DFT results

Calculations on gaseous MoOCl(OEt) (name: chloro(ethoxo)oxomolybdenum) with B2GP-PLYP-D3(BJ)//ωB97X-D3(BJ) (remark: the singlet is spin-contaminated, so the true gap may differ much) yield an E(singlet) − E(triplet) of 0.20 eV.

With r2SCAN-D4//ωB97X-D3(BJ), we obtain for gaseous Hf(NCO)⁻ (triplet, anion of: (isocyanato)hafnium) (remark: the singlet is spin-contaminated, so the true gap is probably about twice this) an E(singlet) − E(triplet) of 0.13 eV.

Calculations on gaseous TaCl3I⁻ (triplet, anion of: trichloroiodotantalum) with r2SCAN-D4//ωB97X-D3(BJ) (remark: the singlet is spin-contaminated, so the true gap is probably about twice this) yield an E(singlet) − E(triplet) of 0.31 eV.

Calculations on gaseous Co(CO)⁻ (triplet, anion of: carbonylcobalt) with r2SCAN-D4//ωB97X-D3(BJ) (remark: the singlet is spin-contaminated, so the true gap is probably about twice this) yield an E(singlet) − E(triplet) of 0.29 eV.